gaseous SiFBrI, name: bromofluoroiodosilyl radical | ωB97X-D3(BJ) | Hirshfeld partial charge on silicon: 0.30 e | Hirshfeld partial charge on fluorine: -0.19 e | Hirshfeld partial charge on bromine: -0.08 e | Hirshfeld partial charge on iodine: -0.03 e | Hirshfeld spin population ρ_spin(Si): 0.63 | Hirshfeld spin population ρ_spin(F): 0.06
Hdmap adsorbed on Ni/Si-terminated NiSi(111), Hdmap: 1-dimethylamino-2-propanol | r2SCAN+rVV10//rev-vdW-DF2 (remark: the same calculation in rev-vdW-DF2 missed its lab check on binding energies) | harmonic free energy of adsorption at 10 Pa and 200 °C: -0.10 eV | harmonic free energy of adsorption at 10 Pa and 300 °C: 0.18 eV | harmonic free energy of adsorption at 10 Pa and 400 °C: 0.45 eV
Cl at the (11-21)[1-100] symmetric tilt grain boundary in hcp Ru, one solute atom per 0.84 nm² | r2SCAN meta-GGA (remark: not checked against measurements; the host has moments that may be an artifact) | ΔE_seg,FS from substitutional bulk Ru, solute in as-cleaved position, negative if bound: -6.18 eV
gas-phase ion-pair formation e⁻ + Al(MeCp)Me2 → AlMe2⁺ + MeCp⁻ + e⁻ | PBE0-D3(BJ)//ωB97X-D3(BJ) (remark: not checked against measurements) | thermochemical threshold at 0 K: 7.90 eV
amorphous In-Ga oxide (In:Ga = 1:1), O atom (bonded to 3 In and 1 Ga; 2.99 Å from the defect) at an O vacancy holding two H (charge 0; as two H on metals; the missing O was bonded to 1 In and 2 Ga; nearest metals Ga at 1.9 Å, Ga at 2.0 Å, In at 2.2 Å, In at 3.2 Å and Ga at 3.2 Å) | LAK on r2SCAN geometries (remark: such values missed their lab check; a learned potential made the glass) | ¹⁷O quadrupolar coupling constant C_Q: 2.58 MHz
m-HfO2, N-for-O substitution (N_O), on the O site with 3 Hf neighbours at a mean 2.08 Å, net spin 0 μB at charge +3 and 1 μB at charge +2, in a metastable form at charge +3 | r2SCAN meta-GGA (remark: one charge is never the lowest (negative U); a lower electronic state was found; one charge would lose its carrier to a band; the host itself traps this carrier about as well; this method missed its lab check) | (2+/3+) defect level above the top of the valence band: -0.17 eV | (2+/3+) defect level below the bottom of the conduction band: 4.76 eV
otherwise hydrogen-covered (000-1) face of 4H-SiC with bilayer steps, reaction N2(g) → N2* (addition to dangling bonds; one N atom bonds to each site) at an atom of a step's edge and a top atom bonded to it (bare Si and bare C), 2.62 nm² cell | ωB97M-V//r2SCAN+rVV10 (remark: not checked against measurements) | pre-reaction adsorption energy, negative when bound: -0.21 eV | energy of the product relative to the separated reactants: 1.08 eV
bare TiN(100) slab, reaction [C4H12NSi]* + Mo(NMe2)4 → NMe2* + [C4H12NSi]Mo(NMe2)3* (Mo(NMe2)4 = tetrakis(dimethylamido)molybdenum) at a full inhibitor layer of bis(dimethylamino)dimethylsilane (bound by SiMe2(NMe2)2 → SiC4H12N* + C2H6N*; 1.1 per nm²), less one molecule per cell,, 1.78 nm² cell, gas at 10 Pa | transition-state theory on optB88-vdW//r2SCAN+rVV10 (remark: not checked against measurements; from a constrained structure, not a true saddle; the final products' energy is unknown; with estimated vibrations) | log10(r_net / s⁻¹) per site at 150 °C, competing reactions neglected: -57.9 | log10(r_net / s⁻¹) per site at 250 °C, competing reactions neglected: -44.3 | log10(r_net / s⁻¹) per site at 350 °C, competing reactions neglected: -35.1
CaSi (#63), C-for-Si substitution (C_Si) | r2SCAN + defect scattering theory (remark: not checked against measurements) | average residual resistivity per at.% over crystal directions, dilute limit: 14.0 μΩ cm per at.% | a-axis residual resistivity per atomic percent in the dilute limit: 9.88 μΩ cm per at.% | Δρ0,b/c in the dilute limit: 25.0 μΩ cm per at.% | c-axis residual resistivity per atomic percent in the dilute limit: 7.15 μΩ cm per at.%
alpha-quartz SiO2 (P3221), F on O's site next to S on O's site, charge -1 | r2SCAN meta-GGA | atoms-in-molecules (AIM) charge of one oxygen atom 4.0 Å from the defect's center: -1.61 e | atoms-in-molecules (AIM) charge of one oxygen atom 4.2 Å from the defect's center: -1.61 e | atoms-in-molecules (AIM) charge of one silicon atom 4.5 Å from the defect's center: 3.24 e
zircon (ZrSiO4), Br-for-O substitution (Br_O) | r2SCAN with HSE06 band edges (remark: this method missed its lab check on levels) | ZPL for capture of a valence-band hole (initial charge state -1): 4.68 eV | relaxation energy for hole capture in charge state -1: 1.55 eV | ⟨ħω⟩ (h⁺ capture, initial q = -1): 83 meV | lower-bound estimate of the Huang–Rhys parameter S for hole trapping in charge state -1: 18.6 | classical activation barrier to radiationless hole capture at a centre of charge -1: 1.58 eV | PL FWHM (300 K, hole capture, initial charge -1): 0.88 eV
Mo(110) (clean surface), reaction Mo(NtBu)2(NMe2)2 → Mo(NtBu)(NMe2)2* + NtBu* (Mo(NtBu)2(NMe2)2 = bis(tert-butylimido)bis(dimethylamido)molybdenum) at a full inhibitor layer of trimethoxy(propyl)silane (bound by Si(nPr)(OMe)3 → SiC5H13O2* + CH2O* + ½ H2; 2.0 per nm²), 1.54 nm² cell | rev-vdW-DF2//r2SCAN+rVV10 (remark: not checked against measurements; from a constrained structure, not a true saddle; its electronic state is in doubt) | energy of the transition state with respect to the separated reactants: 6.34 eV | surface reaction barrier starting from the adsorbed state: 7.10 eV | shift of the transition-state energy by the inhibitor, inhibited less uninhibited surface, each at its best site: 10.54 eV
beta-Ga2O3 (#12), C–vacancy complex (C_O–V_O), charge +1, spin 1/2, on the O site with 3 Ga at a mean 1.91 Å and the O site with 4 Ga at a mean 2.01 Å, about Cs symmetry, nucleus: Ga with 4 O at 1.84 to 1.88 Å, 3.17 Å from the atom with the most spin | HSE06 hybrid DFT (remark: this charge is never the stable one; the isotropic part lacks core polarization) | isotropic hf interaction constant a of ⁶⁹Ga: -12.2 MHz | Ga-69 dipolar hyperfine constant A_dip (A∥ = A_iso + 2A_dip): 0.46 MHz
an isolated pair of neutral Y and Tc atoms, lowest electronic state found, relative to the separate atoms | scalar-relativistic MP2 (remark: not checked against measurements) | interaction energy at a separation of 0.4 Å: 4887.6 eV | interaction energy at a separation of 0.45 Å: 3442.9 eV | interaction energy at a separation of 0.5 Å: 2463.7 eV | interaction energy at a separation of 0.7 Å: 820.6 eV | interaction energy at a separation of 0.8 Å: 502.9 eV | interaction energy at a separation of 0.9 Å: 304.9 eV
glassy In2O3, In atom (bonded to 4 O; to 5 O without the defect; 2.48 Å from the defect) at an O vacancy (charge 0; the missing O was bonded to 3 In; nearest metals In at 1.8 Å, In at 1.8 Å, In at 2.5 Å, In at 3.4 Å and In at 3.7 Å) | r2SCAN meta-GGA (remark: not checked against measurements; a learned potential made the glass; with the core hole its sign may differ) | In 1s XPS binding energy shift (initial-state approximation) referenced to the mean of all In sites in the defect-free film: 0.64 eV | initial-state ΔBE(In 1s) vs. the same atom without the defect: 0.57 eV
gas-phase reaction Se(OEt)2 → Se(OH)(OEt) + C2H4 | r2SCAN-D4//PBE0-D3(BJ) (remark: not checked against measurements) | ΔH(298 K) of reaction: 73.9 kJ mol⁻¹